Simulation summary

reaction Al(C2H5)(EtCp)* → Al(C2H5)* + (EtCp)* on Al-terminated RuAl(100) by optB88-vdW//rev-vdW-DF2 (remark: this method puts whole depositions too far uphill) -> reaction energy at infinite separation of the adsorbed species 0.29 eV
NiAl(110) with 4.3 Cl per nm² on its terrace, etch step *NiCl + *Cl → NiCl2(g) (the Ni is an adatom, and takes Cl from the terrace), 0.92 nm² cell by rev-vdW-DF2//r2SCAN+rVV10 (remark: not checked against measurements; the product is barely a minimum) -> ΔE_rxn before desorption of the products 0.25 eV